Simulation summary

crystal; space group; system; functional; remark; result
amorphous InGaZnO4 (cooled at 3 K/ps); -; "In atom (neighbours O at 2.05, 2.09, 2.18, 2.21 and 2.30 Å; nearest metal In at 3.32 Å; 5.6 Å from the defect) at an O vacancy (charge +1; the missing O was bonded to 2 In and 1 Zn; nearest metals In at 2.0 Å, In at 2.1 Å, Zn at 2.1 Å, Ga at 2.9 Å and Zn at 3.4 Å)"; r2SCAN meta-GGA; "not checked against measurements; a learned potential made the glass; this method's Ga and In couplings were 30 to 70% too small in two measured radicals; the isotropic part lacks core polarization; this form is never the stable one in HSE06"; "¹¹⁵In Fermi contact hyperfine coupling 142 MHz; weakest principal hyperfine coupling to the indium-115 nucleus 139 MHz; ¹¹⁵In hyperfine interaction along the principal axis of second-strongest coupling 139 MHz; principal value of A(¹¹⁵In) with the largest magnitude 148 MHz"
BOC(CH3)(CHC(CH3)(O))* → acac* + B* on the Ru(10-11) surface; -; acac: acetylacetonate; harmonic transition-state theory on rev-vdW-DF2; "this method missed its lab check on barriers; the barrier may be too low, as DFT didn't follow the whole path"; "200 °C forward rate constant, log10(k/s⁻¹) 1.9; 300 °C forward rate constant, log10(k/s⁻¹) 3.8; 400 °C forward rate constant, log10(k/s⁻¹) 5.1; 300 °C reverse rate constant per site at unit coverages, log10(k/s⁻¹) 3.1"
Ag_Co at the Σ11 (113)[1-10] symmetric tilt grain boundary in CaF2-type CoSi2; -; substituting on the most compressed Co site, one solute atom per 0.94 nm²; r2SCAN meta-GGA; not checked against measurements; segregation energy E_seg (zero: solute substituting in bulk CoSi2, negative: bound) 0.89 eV
one Ru adatom on the Ta(110) surface biaxially compressed by 1.5%; -; -; transition-state theory on PBEsol with r²SCAN+rVV10's prefactor; not checked against measurements; "single-path hopping rate in the most favorable direction at 25 °C 42 s⁻¹; single-path hopping rate in the most favorable direction at 100 °C 5700 s⁻¹; single-path hopping rate in the most favorable direction at 250 °C 1.5e+06 s⁻¹; single-path hopping rate in the most favorable direction at 400 °C 3.4e+07 s⁻¹"
OH at an tellurium site in freestanding monolayer 2H-MoTe2; -; -; HSE06 hybrid DFT; "the same atoms are lower as another defect; a lower bound, as the guest's own compounds aren't counted; not checked against measurements"; "charge-neutral formation energy, Mo-rich limit, with O2 and H2 molecules as the O and H references -1.30 eV; charge-neutral formation energy, Te-rich limit, with O2 and H2 molecules as the O and H references -0.80 eV"
CaF2(111); -; reaction Ca* + 2 F* + 2 Hacac(g) → Ca vacancy + Ca(acac)2(g) + 2 HF(g) at a top Ca atom (originally bonded to 7 F), 1.52 nm² cell; ωB97M-V//r²SCAN+rVV10; r2SCAN+rVV10 missed its lab check on which materials etch; overall reaction energy, normalised to the number of atoms removed 5.33 eV
In3AlAs4; P-43m; Zr on Al's site, an ordered alloy, in the growth that favours it most, with chemical potentials relative to the elements of -2 eV for Zr and -0.49 eV for Al; r²SCAN+rVV10 with HSE06 band edges; not checked against measurements; "defect formation energy at the valence band maximum (q = +1) 0.97 eV; ΔHf (EF = E_VBM + Eg/2) 1.49 eV"
gaseous Hdmae; -; name: 2-dimethylaminoethanol; ωB97M-V//ωB97X-D3(BJ); -; "vertical ionization energy 8.82 eV; adiabatic IE 7.60 eV"
gas-phase dissociative ionization e⁻ + Pt(CO)2(SMe2) → Pt(CO)(SMe2)⁺ + CO + 2 e⁻; -; -; ωB97M-V//ωB97X-D3(BJ); "not checked against measurements; far from the other functionals"; reaction threshold energy from thermochemistry at 0 K 8.31 eV
gas-phase dissociative electron attachment e⁻ + GeH3(NEt2) → GeH2(NEt2)⁻ + H; -; -; PBE0-D3(BJ)//ωB97X-D3(BJ); not checked against measurements; reaction threshold energy from thermochemistry at 0 K 1.76 eV
trivalent silicon center bonded to one Si and two O atoms near the interface in SiO2-covered Si0.75Ge0.25(110) strained to match Si; -; 1.4 Å into the amorphous SiO2 from interface 1, total charge +1, reaction: Si-H + H in a bond of the channel → bare Si + H2; HSE06 hybrid DFT; "one path at one site in one model; this method missed its lab check"; "forward barrier height 1.43 eV; reverse energy barrier 1.21 eV; energy difference between final and initial states, E_f − Ei 0.21 eV"
gas-phase dissociative ionization e⁻ + SiMe3(O2CH) → SiMe3⁺ + O2CH + 2 e⁻; -; -; B2GP-PLYP-D3(BJ)//ωB97X-D3(BJ); not checked against measurements; reaction threshold energy from thermochemistry at 0 K 11.67 eV
product complex for the gas-phase abstraction reaction MoBr4 + H → MoBr3 + HBr; -; quartet; r²SCAN-D4//ωB97X-D3(BJ); not checked against measurements; enthalpy change from the free reactants at 298 K -77.0 kJ/mol
silicon dangling bond backed by two Si and one Ge near the interface of HfO2/SiO2 on Si0.75Ge0.25(001) biaxially strained to Si; -; 0.4 Å into the Si0.75Ge0.25 from interface 1, the upper (001) face of Si0.75Ge0.25 against SiO2, total charge +1, reaction: Si-H + H in a bond of the channel → bare Si + H2; r²SCAN + transition-state theory with a kT/h prefactor; "one path at one site in one model; the reactants have a lower arrangement; the same calculation in HSE06 missed its lab check"; "log10(kf/s⁻¹) with zero-point energy correction at 125 °C 2.9; log10(kf/s⁻¹) with zero-point energy correction at 400 °C 7.2"
AlRh; Pm-3m; randomly located hydrogen interstitial defects (H_i), 2.8 per 100 lattice sites; DFT (PBEsol); -; "crystal density 8.13 g/cc; ΔV/V0 vs. the defect-free crystal with equal site count (uncertainty ≥ 0.5 percentage points) 1.2 %"
Mo(110), with half a layer of O in threefold hollows (2×1); -; Zr atom (bonded to 4 N, and to 2 O of the surface) of intact adsorbed Zr(NMe2)4, coverage 0.89 per nm²; r²SCAN+rVV10; partly dissociated, with a bond stretched by over 18%; "minimum bond distance r_min(Zr–N) 2.07 Å; distance from Zr to its farthest bonded N neighbor 2.51 Å; minimum Zr–O bond distance to the substrate 2.21 Å; longest Zr–O bond length to the surface 2.26 Å; height h above the top non-H atom of the adsorbate-free slab 1.9 Å"
monoclinic HfO2; -; Cr(Hf) center, charge -2, spin 2, about C1 symmetry, nucleus: O with 2 Hf at 1.95 to 1.96 Å, 2.61 Å from the atom with the most spin; r²SCAN on HSE06 geometries; in a test radical the isotropic part was over 25% off the all-electron value; "¹⁷O A_iso -5.84 MHz; ¹⁷O dipolar hyperfine coupling T (A∥ = a_iso + 2T) -1.03 MHz"
clean RuAl(110) slab; -; "surface Al atom (bonded to 6 Ru and 4 Al, and to O of the adsorbate; 0.2 Å below the adsorbate-free surface's top heavy atom) beside intact adsorbed WOCl4, coverage 1.00 per nm²"; RPBE ΔSCF on r²SCAN+rVV10 geometries; "its lab check passed, but had no case like this; its calibration, in a metal, may not carry over; at best metastable, as a reacted form is lower"; Al 2p3/2 binding energy (referenced to the Fermi level, calibrated to one measured line) 72.13 eV
a-SiO2 slab with 4.1 surface OH per nm²; -; "MoF6 adsorbed on a full inhibitor layer of butylphosphonic acid (bound by BuPO3H2 + OH* → PC4H10O3* + H2O; 3.4 per nm²), less one molecule per cell,, 1.45 nm² cell"; r²SCAN+rVV10; "one patch of a glass that a learned potential made; the slab has a lower form"; "shortest molybdenum–oxygen distance, from the molecule to an inhibitor 2.08 Å; precursor Mo height above the top non-hydrogen atom of the undisturbed layer -3.2 Å; net Bader charge of the adsorbed molecule -0.29 e"
amorphous silicon oxyfluoride (SiOF) whose F atomic fraction is 7% (represented by Si36F8O68); -; one NH3 molecule; PBE0-D3(BJ) on r²SCAN+rVV10 geometries; "not checked against measurements; the glass is a bond-switching model"; E_sol (most stable site, vs. free gas, < 0 if bound, median of 5 cells) -0.57 eV
amorphous indium gallium zinc oxide (In:Ga:Zn = 5:1:3 in atomic ratio) with interstitial chlorine; -; at a site where it rests at charge -1 as a chloride ion, with Cl bonded to In at 2.38 Å, Zn at 2.50 Å, Ga at 2.67 Å, Fermi level at the conduction band minimum, against ½Cl2; HSE06 (relaxed in HSE06); "a learned potential made the glass; not checked against measurements; one site in one model"; formation energy of the defect in the -1 charge state -0.46 eV
Al2O3(0001) (α phase, clean surface); -; "surface Al atom (bonded to 3 O, and to C of the adsorbate; 0.5 Å above the adsorbate-free surface's top heavy atom; one of 2 alike) beside intact adsorbed MgCp2, coverage 0.73 per nm²"; r²SCAN on r²SCAN+rVV10 geometries; partly dissociated, with a bond stretched by over 18%; "ground-state Bader charge of Al 2.44 e; q_Bader(Al) with the core hole (hole charge included) 2.74 e"
NiSi2; Fm-3m; randomly distributed B_Si substitutional defects, 5.8 per 100 lattice sites, or 9% of the Si sites; DFT (PBEsol); -; "typical spacing from one boron atom to the closest other boron atom 3.62 Å; typical distance d(B–Ni) to the closest Ni atom 2.22 Å; typical distance d(B–Si) to the closest Si atom 2.52 Å; typical spacing from one nickel atom to the closest other nickel atom 3.68 Å; typical distance d(Ni–Si) to the closest Si atom 2.28 Å; typical spacing from one silicon atom to the closest other silicon atom 2.63 Å"
short-circuited Pt/PbTiO3/Pt heterostructure (tetragonal P4mm film, all layers (001)-oriented); -; 17 cation planes thick, ending in PbO, fcc Pt strained to fit the film, single domain, with Ba in place of all the outermost cations at its top interface, at the bottom electrode; PBEsol on r²SCAN+rVV10 geometries; "the same calculation in r2SCAN+rVV10 missed its lab check; carriers spilled into the film in r2SCAN+rVV10, so barriers and fields reflect a pinned band edge, not the interface; an interface reacted; includes any change in the interface's bonding"; change in electron Schottky barrier height on polarization reversal (P away from minus toward the electrode) 0.22 eV